Calculated properties

Q: What does HISS give for Al on Si's site near the interface of SiO2 on the polar faces of 4H-SiC (5.9 Å into the 4H-SiC from interface 1, the Si face, (0001), of 4H-SiC against SiO2, at a site bonded to 4 C) (remark: one site in one model; shallow levels aren't counted)?
A: The stable charge with the Fermi level at the VBM of 4H-SiC is 0.00 e and the stable charge with the Fermi level at the CBM of 4H-SiC is -1 e.